r2SCAN meta-GGA predicts that Na2SrSn4 (C2/c) has a bare intraband plasma frequency ħω_p of 2.39 eV, a minimum principal-axis bare plasma energy ħω_p,min of 0.54 eV, a lowest plasmon excitation energy of 12.02 eV, a solar energy absorption of an opaque layer of 48 %, a visible light transmittance of a 10 nm film of 23 % and a width of the hyperbolic region of 0.51 eV.